Calculated properties

C at the asymmetric Σ75 52.2° GB with planes (3 -4 0)/(2 -11 10) in face-centred cubic Cu, lowest-energy configuration from the search, coverage 4.17 nm⁻² by r2SCAN (remark: not checked against measurements; the solute changed the boundary's structure; a lower structure may exist) → Ē_seg per solute atom from the most stable bulk Cu site, negative if bound -1.32 eV
hydroxylated α-Al2O3(0001) surface with 15.3 bridging OH groups per nm², Si atom (in C8H11O2Si; bonded to 2 O and C, and to O of the surface) of the adsorbed product of the step O-H* + SiPh(OMe)3 → O-SiPh(OMe)2* + MeOH, adsorption density 0.73 nm⁻² by r2SCAN+rVV10 (remark: the product may have lower forms) → Si-O bond distance 1.65 angstrom, Si-C bond distance 1.87 angstrom, Si–O bond length to the surface 1.61 angstrom, vertical offset Δz from the highest non-H atom of the pre-adsorption surface 1.8 angstrom
α-quartz silicon dioxide [P3221, no. 154], defect pair of an As substitutional on Si and a C substitutional on Si, charge 0, spin 1/2, about C1 symmetry, nucleus: C with 4 O at 1.38 to 1.40 Å, part of the defect, 2.95 Å from the atom with the most spin by r2SCAN on HSE06 geometries (remark: this charge is never the stable one) → Voronoi spin population of the atom -0.002 electrons
O_i point defect near the interface of a-HfO2 on a-InGaZn4O7, 3.1 Å into the amorphous InGaZn4O7 from interface 1, bonded to 1 Ga + 1 In + 2 Zn at charge 0, bonded to 1 Ga + 1 In + 2 Zn at charge -2 by HSE06 (remark: one site in one model; a metastable level; the glass itself may hold the carrier; includes a wider rearrangement of the stack; this method missed its lab check; includes rebonding) → vertical transition level relative to the a-InGaZn4O7 valence band maximum, q = -2 → -1 0.49 eV, lattice relaxation energy following the vertical -2 → -1 transition 1.15 eV, mass-weighted atomic displacement on charge capture or emission, ΔQ (-1/-2) 7.1 amu^½ Å
gas-phase dissociative ionization e⁻ + Hthd → thd + H⁺ + 2 e⁻, parent molecule: 2,2,6,6-tetramethyl-3,5-heptanedione (enol), thd: the neutral radical of the 2,2,6,6-tetramethyl-3,5-heptanedionato ligand by r2SCAN-D4//ωB97X-D3(BJ) → thermodynamic threshold energy at 0 K 17.67 eV
diamond cubic Si [Fd-3m], As on Si's site next to interstitial C, charge +1, atom: C with 3 Si at 1.74 to 1.82 Å, part of the defect by r2SCAN ΔSCF (remark: such values missed their lab check; one k-point can split like atoms by about 0.3 eV) → C 1s binding energy minus that of carbon substituting for silicon in charge state 0 -2.05 eV, initial-state term of ΔEB(C 1s) (reference: C on the Si site, defect charge 0) -2.09 eV, final-state contribution to the C 1s core-level shift relative to C on the Si site in charge state 0 0.04 eV
S out-diffusion at the Al/Sc-terminated Al3Sc(111) surface, sulfur at 1.1 atoms per nm², moving from its lowest energy minimum at depths of 2.15 to 4.3 Å to its lowest at depths up to 2.15 Å by RPBE + harmonic transition-state theory on rescaled rev-vdW-DF2 geometries and vibrations (remark: not checked against measurements; metastable, as a structure with a displaced host atom lies over 1 eV lower; the saddle leads to a state with a displaced host atom) → log₁₀[k(200 °C)/s⁻¹] 10.4, log₁₀[k(300 °C)/s⁻¹] 10.8, log₁₀[k(400 °C)/s⁻¹] 11.1
amorphous In-Ga-Zn oxide (In:Ga:Zn = 1:1:2), In atom (bonded to 6 O; 3.65 Å from the defect) at an O vacancy (charge +2; the missing O was bonded to 1 In and 3 Zn; nearest metals In at 2.1 Å, Zn at 2.3 Å, Zn at 2.5 Å, Zn at 2.8 Å and Ga at 3.4 Å) by HSE06 on r2SCAN geometries (remark: such values missed their lab check, which had only other elements; a learned potential made the glass) → indium-115 quadrupolar coupling C_Q -303 MHz
hydrogenated amorphous silicon carbonitride (a-SiCN:H, 39 at.% H, Si36N22C28H54 cell), one Ar atom, single-cell bottleneck, center-to-nearest-atom distance 1.81 Å in the pristine glass, closest approach 2.62 Å between Ar and H, evaluated at the transition state by r2SCAN+rVV10 (remark: the glass is a bond-switching model) → highest harmonic normal-mode frequency of the gas species with the glass network fixed 140 cm^-1, 2nd highest harmonic vibrational wavenumber of the guest in the rigid glass 80 cm^-1
surface reaction TiF4(ads) + AlI2(ads) → AlFI2(ads) + TiF3(ads) on Al-terminated Al3Ti(110) by rev-vdW-DF2 (remark: this method missed its lab check) → activation barrier with respect to the separately adsorbed reactants 0.66 eV
additional F atom in a-WSi2, one cell, deepest site, neighbors: Si (1.73 Å), Si (2.36 Å), Si (2.45 Å), ZPE excluded by RPBE on rescaled r2SCAN geometries (remark: not checked against measurements; a learned potential made the glass) → solution energy per atom at the most stable site relative to F2 gas -2.21 eV
OH-terminated amorphous InGaZnO4 (6.9 OH nm⁻²), Mo atom (in ClMoO2; bonded to 2 O and Cl, and to 2 O of the surface) of the adsorbed product of the step O-H* + MoO2Cl2 → O-MoO2Cl* + HCl, adsorption density 0.86 nm⁻² by r2SCAN+rVV10 (remark: one small patch, and a learned potential made the glass; the surface is metastable, as it has a lower form; the product may have lower forms) → d_min(Mo–O) 1.70 angstrom, largest bonded Mo–O distance 1.71 angstrom, Mo-Cl bond distance 2.34 angstrom, shortest Mo–O_surf bond distance 1.83 angstrom, Mo-O bond length to surface (max) 2.39 angstrom, vertical offset Δz from the highest non-H atom of the pre-adsorption surface -0.1 angstrom
B at the Σ3 (111)[1-10] symmetric tilt grain boundary in bcc W, interstitial, 1.44 solute atoms per nm² by r2SCAN → minimum B–W separation 2.20 angstrom, boron solute charge by Bader partitioning -1.06 e, solute-induced expansion normal to the boundary (relative to the clean boundary) 0.05 angstrom
adsorbed BCl + adsorbed H → adsorbed HCl + adsorbed B over Ir(111) by r2SCAN+rVV10//rev-vdW-DF2 (remark: not checked against measurements) → ΔEr (each adsorbed species calculated separately) 1.81 eV
NH3 adsorbed on the Rh(111) surface with 1.9 preadsorbed acetylacetonate ligands per nm², 1.57 nm² cell, acac: acetylacetonate by RPBE//rev-vdW-DF2 (remark: the same calculation in rev-vdW-DF2 missed its lab check on clean surfaces) → adsorption energy E_ads (negative = bound) -0.55 eV
loss of one F atom from adsorbed CF2C(O)O to the Ru(0001) surface, leaving CFC(O)O* and F* by harmonic transition-state theory on RPBE//rev-vdW-DF2 → log₁₀ of the forward rate constant kf (s⁻¹) at 200 °C 7.5, log₁₀ of the forward rate constant kf (s⁻¹) at 300 °C 8.4, log₁₀ of the forward rate constant kf (s⁻¹) at 400 °C 9.1, log₁₀(k_−1/s⁻¹), reverse step, per site with θ = 1 for each reacting adsorbate, T = 300 °C 4.3
dissociation of adsorbed COOH into CO2* and H* on Al-terminated Al3Ta(110) by RPBE//rev-vdW-DF2 (remark: further bonds break past the saddle) → activation energy (Ea) relative to the adsorbed reactant state 1.21 eV
SiH3OCH(CH2N(CH3)2)(CH3) adsorbed on Ni/Si-terminated NiSi(010) (axes b < a < c) by rev-vdW-DF2 → minimum adsorbate–surface N–Si distance 2.19 angstrom, minimum adsorbate–surface O–Si distance 1.96 angstrom, minimum adsorbate–surface Si–Ni distance 2.18 angstrom, nearest-neighbour distance from adsorbate Si to surface Si 2.85 angstrom, minimum adsorbate–surface H–Ni distance 1.60 angstrom, C–C bond length in the adsorbate 1.52 angstrom
the gas-phase ion-pair formation e⁻ + ZrH2Cl2 → ZrH2Cl⁺ + Cl⁻ + e⁻ by ωB97M-V//ωB97X-D3(BJ) (remark: not checked against measurements) → thermodynamic threshold energy at 0 K 9.10 eV
gaseous Ge(vinyl)3, name: trivinylgermanium by ωB97X-D3(BJ) → Ge(center)–C(ligand) distance 1.930 angstrom, angle subtended at Ge by two C atoms 113 deg
fluorine–antimony neutral-atom pair in isolation, lowest-energy state found, with respect to the isolated atoms by scalar-relativistic Hartree-Fock (remark: not checked against measurements) → E_int at R = 1.1 Å 45.87 eV, E_int at R = 1.2 Å 25.92 eV, E_int at R = 1.3 Å 13.74 eV, E_int at R = 1.4 Å 6.435 eV, E_int at R = 1.5 Å 2.158 eV, E_int at R = 1.6 Å -0.254 eV
freestanding (001)-oriented HfO2 thin film 6 cation layers thick, cut from the ferroelectric orthorhombic Pca2_1 phase, polar c axis, 3 H2O adsorbed on each surface per 26 Å² cell, surfaces labeled by the as-cut polarization by r2SCAN+rVV10 (remark: not checked against measurements; the film left that phase as it relaxed, and what it became depends on the search; some molecules are loosely bound and turn easily; sensitive to the arrangement of H; the k-mesh can miss a band edge) → ionization potential of the positively poled surface 6.33 eV, VBM depth below the vacuum level of the negative polar face 7.61 eV, depth of the conduction band minimum below the vacuum level of the positive polar face 1.69 eV, EA (negative polar face) 2.97 eV, computed energy gap (counting any surface states) 4.6 eV
a-InGaZnO (In:Ga:Zn = 5:1:6), O atom (neighbours Zn at 1.88 Å (which has 4 O), Zn at 2.00 Å (5 O), In at 2.13 Å (7 O), Zn at 2.32 Å (5 O)), melt-quench model no. 1, without defects, 1 eV smearing, energy calibration from the experimental ZnO peak position by r2SCAN with a full core hole (remark: not checked against measurements; a learned potential made the glass) → O K-edge absorption intensity at the top of peak 1 of 3 (as a cross section) 0.94 Mb, σ_abs at O K-edge peak 2 of 3 0.76 Mb, σ_peak (O K-edge XAS, peak 3 of 3) 0.53 Mb
InCu4Ca [F-43m, no. 216] by HSE06 (remark: not checked against measurements) → Sharvin conductance per unit area through the (001) plane 0.626 ×10¹⁵ S/m², Sharvin conductance per unit area through the (110) plane 0.677 ×10¹⁵ S/m², Sharvin conductance per unit area through the (111) plane 0.671 ×10¹⁵ S/m², ballistic conductance per area, mean over all planes 0.658 ×10¹⁵ S/m²
B1 magnesia, defect pair of a B substitutional on Mg and a Ti substitutional on Mg, charge +2, C1 but nearly Cs symmetry, local vibrational mode: the 2nd highest of 4 by r2SCAN (remark: its lab check passed, but had no case like this) → vibrational frequency in the harmonic approximation 1146 cm^-1, harmonic local-mode frequency with boron-10 substituted for the defect's boron-11 atom 1188 cm^-1, harmonic LVM frequency with one ¹⁶O located 1.41 Å from the defect B replaced by ¹⁸O 1138 cm^-1
a-GaZnO (Ga:Zn = 2:1), O atom (bonded to 3 Ga; 2.91 Å from the defect) at an O vacancy (charge 0; the missing O was bonded to 3 Ga; nearest metals Ga at 1.4 Å, Ga at 1.6 Å, Ga at 2.3 Å, Ga at 3.4 Å and Zn at 3.4 Å) by r2SCAN (remark: not checked against measurements; a learned potential made the glass; with the core hole its sign may differ) → initial-state oxygen 1s core-electron binding energy minus its mean value in the film without defects -0.19 eV, initial-state O 1s core-level shift (CLS) from the same atom's binding energy in the pristine structure -0.09 eV
SrTiO3 perovskite, (001) film clamped to the lattice of CaRuO3, space group I4cm, pseudocubic axes a ≤ b, single domain at 0 K and fixed strain by PBEsol (remark: the same calculation in r2SCAN+rVV10 missed its lab check; the cell is polar, so this may be a frozen ferroelectric's response; omits the quantum motion that keeps real SrTiO3 non-polar) → average static dielectric constant 94.7, static out-of-plane permittivity 50.6, static k-value in the a direction 117, static relative permittivity along the b axis 117, c-axis static dielectric constant 50.6
(0001) surface of β-Si3N4 bearing 6.0 NH2 and 6.0 NH per nm², after 0.7 NH2 per nm² were replaced by Br, 1.50 nm^2 surface supercell by r2SCAN+rVV10 → VBM of the upper half of the slab vs. vacuum -4.71 eV, LUMO level of the upper half of the slab relative to vacuum -0.62 eV
H2O adsorbed on Si-terminated CoSi2(111) precovered with 16.1 Si per nm², 1.12 nm² cell by optB88-vdW//rev-vdW-DF2 (remark: the same calculation in rev-vdW-DF2 missed its lab check on clean surfaces; it binds differently on the clean surface) → adsorption energy relative to that on the clean surface (positive = destabilized) 0.13 eV
gas-phase reaction NbCl5(NH3) → NbCl5 + NH3 by a collision-limit estimate on PBE0-D3(BJ) (remark: not checked against measurements) → log10 of the upper limit to the high-pressure-limit rate constant (s⁻¹) at 200 °C 4.5, log10 of the upper limit to the high-pressure-limit rate constant (s⁻¹) at 300 °C 6.5, log10 of the upper limit to the high-pressure-limit rate constant (s⁻¹) at 400 °C 7.8
loss of one I atom from adsorbed MoOI2 to the Mo(321) surface, leaving MoOI* and I* by harmonic transition-state theory on rev-vdW-DF2 (remark: this method missed its lab check on barriers; a bond is so stretched that an adsorbate may be little more than its pieces) → log₁₀ of the forward rate constant kf (s⁻¹) at 200 °C 11.4, log₁₀ of the forward rate constant kf (s⁻¹) at 300 °C 11.5, log₁₀ of the forward rate constant kf (s⁻¹) at 400 °C 11.6
a-GaZnO (Ga:Zn = 5:1), Zn atom (neighbours O at 1.97, 1.98, 1.99, 2.20 and 2.33 Å; nearest metal Ga at 2.90 Å; 4.15 Å from the defect) at an O vacancy holding one H (charge 0; as H on metal; the missing O was bonded to 2 Ga and 1 Zn; nearest metals Ga at 1.7 Å, Ga at 1.8 Å, Zn at 2.4 Å, Ga at 2.9 Å and Ga at 3.1 Å) by r2SCAN (remark: a learned potential made the glass; this form is never the stable one in HSE06) → spin-up minus spin-down s-electron count in the atomic PAW sphere 0.002 electrons, np↑ − np↓ within the atomic PAW sphere 0.002 electrons, d-orbital spin population in the atom's PAW sphere 0.002 electrons